compound  symmetry  system  method  remark  charge transition level ε(+1/0) in the bulk, relative to the VBM [eV]  charge transition level ε(0/-1) in the bulk, relative to the VBM [eV]  charge transition level ε(-1/-2) in the bulk, relative to the VBM [eV]
SiC  P63mc  Fe on Si's site at the Si core of the basal 30° Shockley partial, 4H polytype, Burgers vector 1/3⟨1-100⟩, line along ⟨11-20⟩, glide plane (0001), core structure: glide set, with its core atoms paired along the line, one defect per 12.3 Å of line  HSE06 on r2SCAN geometries  not checked against measurements  0.41  0.88  2.86